Computed values

Crystal	Space group	Case	Functional	Result
VWS₂Se₂	P6̄m2, #187	Sb-for-Se substitution, site fraction 1/8	GGA-PBE	near-Fermi-level density of states (DOS, window half-width ≈ 0.4 eV) 0.355 states/eV per atom; spin polarization near the Fermi level -4.98 %; largest single-site spin moment (m$_{max}$) 0.802 μ_B
ordered MgSe$_{0.5}$Te$_{0.5}$	No. 31	-	HSE06	computed largest energy gap near the Fermi level 2.805 eV; computed HOMO-LUMO gap 2.805 eV